Formula & Symmetry & Case & Theory & Result \\
\hline
Hf3SnO8 & Amm2 & +1.5% uniaxial strain along [001] & PET-OMat-S (machine-learned potential) & energy relative to the unstrained cell 1.698 meV/atom; uniaxial stress, positive in tension 3.066 GPa \\
germanium monosulfide & - & sheet, +0.75% in-plane biaxial strain & MACE-MPA-0 (machine-learned potential) & energy relative to the unstrained cell 0.707 meV/atom; mean in-plane stress, positive in tension 0.358 N/m \\
tausonite (strontium titanium oxide) & - & ε = -3% along [001], all other strain components zero & LDA & energy relative to the unstrained cell 13.99 meV/atom; uniaxial stress, positive in tension -13.47 GPa \\
KLaSn$_2$O$_6$ & #123 & under uniaxial strain of +2% in the [001] direction & CHGNet 0.3.0+D3(BJ) (machine-learned potential) & energy relative to the unstrained cell 3.189 meV/atom; uniaxial stress, positive in tension 3.711 GPa \\
K$_3$ClI$_2$ & #164 & under biaxial strain of -2.4% in the (11-20) plane & PBEsol & energy relative to the unstrained cell 3.563 meV/atom; mean in-plane stress, positive in tension -0.645 GPa \\
Sc$_2$TaVO$_8$ & #82 & under biaxial strain of -3% in the (001) plane & PBEsol & energy relative to the unstrained cell 25.94 meV/atom; mean in-plane stress, positive in tension -13.64 GPa \\
Cd$_2$Zn$_3$S$_3$Se$_2$ & #160 & under uniaxial strain of -1.5% in the [0001] direction & Stillinger-Weber (force field) & energy relative to the unstrained cell 1.803 meV/atom; uniaxial stress, positive in tension -1.675 GPa \\
Ba$_2$ZrTiO$_6$ & #123 & under uniaxial strain of -1.6% in the [001] direction & rigid-ion Morse (force field) & energy relative to the unstrained cell 2.944 meV/atom; uniaxial stress, positive in tension -4.394 GPa \\
HfWO4 & P21 & -1.5% biaxial strain in the (001) plane & PET-MAD-S 1.6 (machine-learned potential) & energy relative to the unstrained cell 6.255 meV/atom; mean in-plane stress, positive in tension -5.996 GPa \\
Fe$_2$CoPd & #123 & (001)-plane biaxial strain: -3.6%, cell clamped out of plane & EAM (force field) & energy relative to the unstrained cell 37.94 meV/atom; mean in-plane stress, positive in tension -14.69 GPa \\
YSc$_2$Ga$_3$N$_6$ & #5 & (010)-plane biaxial strain: +1.5%, cell clamped out of plane & PET-OMat-S+D3(BJ) (machine-learned potential) & energy relative to the unstrained cell 6.980 meV/atom; mean in-plane stress, positive in tension 6.517 GPa \\
Na$_2$AuP & #63 & under uniaxial strain of +0.5% in the [001] direction & PBE & energy relative to the unstrained cell 0.010 meV/atom; uniaxial stress, positive in tension 0.127 GPa \\
Co3Ni2Si10 & R-3m & -1.5% biaxial strain in the (11-20) plane & PET-OMat-S (machine-learned potential) & energy relative to the unstrained cell 4.670 meV/atom; mean in-plane stress, positive in tension -4.086 GPa \\
Co$_2$Ni$_3$Si$_{10}$ & #139 & under biaxial strain of -3% in the (001) plane & PET-OMat-S (machine-learned potential) & energy relative to the unstrained cell 12.34 meV/atom; mean in-plane stress, positive in tension -5.346 GPa \\
In2PAs & Cm & +0.8% biaxial strain in the (001) plane & LDA & energy relative to the unstrained cell 1.321 meV/atom; mean in-plane stress, positive in tension 1.016 GPa \\
Zr$_3$NbC$_4$ & #166 & under biaxial strain of +1% in the (0001) plane & PET-OMAD-S (machine-learned potential) & energy relative to the unstrained cell 3.228 meV/atom; mean in-plane stress, positive in tension 4.194 GPa \\
cadmium gallate spinel & - & under uniaxial strain of -1% in the [110] direction & PBE & energy relative to the unstrained cell 0.716 meV/atom; uniaxial stress, positive in tension -1.622 GPa \\
MgZnO2 & P3m1 & +1.5% biaxial strain in the (0001) plane, other dimensions held & PBE & energy relative to the unstrained cell 4.692 meV/atom; mean in-plane stress, positive in tension 4.098 GPa \\
epsilon-InSe & P-6m2 & -1.6% biaxial strain in the (0001) plane & RPBE+D3 & energy relative to the unstrained cell 3.684 meV/atom; mean in-plane stress, positive in tension -1.213 GPa \\
TiNb$_2$N$_3$ & #71 & under uniaxial strain of -1% in the [001] direction & MACE-MPA-0 (machine-learned potential) & energy relative to the unstrained cell 0.558 meV/atom; uniaxial stress, positive in tension -1.716 GPa \\
In$_2$GeSiO$_7$ & #8 & under biaxial strain of -2% in the (001) plane & PBEsol & energy relative to the unstrained cell 5.297 meV/atom; mean in-plane stress, positive in tension -3.186 GPa \\
PbSn2SSe2 & P-3m1 & -3.6% biaxial strain in the (11-20) plane, other dimensions held & PET-OMat-S (machine-learned potential) & energy relative to the unstrained cell 27.29 meV/atom; mean in-plane stress, positive in tension -4.797 GPa \\
SiGe & #186 & +3% shear deformation between [11-20] and [1-100] & Tersoff (force field) & energy relative to the unstrained cell 3.331 meV/atom; shear stress 1.663 GPa \\
VReIr6 & P-6m2 & -0.75% biaxial strain in the (10-10) plane & PET-OMat-S (machine-learned potential) & energy relative to the unstrained cell 3.922 meV/atom; mean in-plane stress, positive in tension -5.867 GPa \\